DFT results

| crystal | space group | case | functional | remark | d(Ta–N) of the most stretched bond at tensile strain ε = 15% [Å] | d(Ta–N) of the most stretched bond at tensile strain ε = 17.5% [Å] | d(Ta–N) of the most stretched bond at tensile strain ε = 20% [Å] | d(Ta–N) of the most stretched bond at tensile strain ε = 22.5% [Å] |
|---|---|---|---|---|---|---|---|---|
| tantalum nitride | P-6m2, hexagonal | WC-type structure, in tension along [2-1-13], other stresses relaxed | r²SCAN | past the first instability in r2SCAN | 2.523 | 2.575 | 2.627 | 2.680 |